GeSSe (space group P3m1) by optB88-vdW (remark: without LO-TO splitting) => highest-frequency Γ mode without LO–TO splitting 328 cm^-1
MgLi3 (space group P6_3/mmc) by DFT-PBEsol (remark: without LO-TO splitting) => highest-frequency Γ mode without LO–TO splitting 350 cm^-1
HfWO5 (space group Pmn2_1) by PET-OMat-S (machine-learned potential) (remark: without LO-TO splitting) => highest-frequency Γ mode without LO–TO splitting 921 cm^-1
BaSrZr2O6 (space group Pm) by MACE-MPA-0 (machine-learned potential) (remark: without LO-TO splitting) => highest-frequency Γ mode without LO–TO splitting 747 cm^-1
In6P5As (space group C222) by DFT-r2SCAN (remark: without LO-TO splitting) => highest-frequency Γ mode without LO–TO splitting 332 cm^-1
Cu2InGaO4 (space group P-3m1) by r²SCAN+rVV10 (remark: without LO-TO splitting) => highest-frequency Γ mode without LO–TO splitting 748 cm^-1
Na2ZrMoO6 (space group R3) by PET-MAD-S 1.6+D3(BJ) (machine-learned potential) (remark: without LO-TO splitting) => highest-frequency Γ mode without LO–TO splitting 887 cm^-1
KNa2AuO2 (space group I4mm) by PBEsol+D4 (remark: without LO-TO splitting) => highest-frequency Γ mode without LO–TO splitting 590 cm^-1
Li2AgAl (space group Fm-3m), using the Li2AgSn cell parameters by DFT (LDA) (remark: without LO-TO splitting) => highest-frequency Γ mode without LO–TO splitting 363 cm^-1
hcp Zr by CHGNet 0.3.0 (machine-learned potential) (remark: without LO-TO splitting) => highest-frequency Γ mode without LO–TO splitting 117 cm^-1
CrMoN2 (space group P-3m1) by MACE-MPA-0 (machine-learned potential) (remark: without LO-TO splitting) => highest-frequency Γ mode without LO–TO splitting 593 cm^-1
Sc2InN3 (space group Immm), +2.4% biaxial strain parallel to (001) by DFT-PBEsol (remark: without LO-TO splitting) => highest-frequency Γ mode without LO–TO splitting 535 cm^-1
BiSbSeTe2 (space group R3m) by PBE+D3(BJ) (remark: without LO-TO splitting) => highest-frequency Γ mode without LO–TO splitting 170 cm^-1
Cd2YCP (space group P4mm) by PET-OMAD-S (machine-learned potential) (remark: without LO-TO splitting) => highest-frequency Γ mode without LO–TO splitting 595 cm^-1
HfSSe, ultrathin sheet, ε_biax = +2.4% in plane by MACE-MPA-0 (machine-learned potential) (remark: without LO-TO splitting) => highest-frequency Γ mode without LO–TO splitting 276 cm^-1
K2Ag2SeTe (space group P4mm), uniaxial strain ε = +0.8% along [001] by DFT-PBEsol (remark: without LO-TO splitting) => highest-frequency Γ mode without LO–TO splitting 142 cm^-1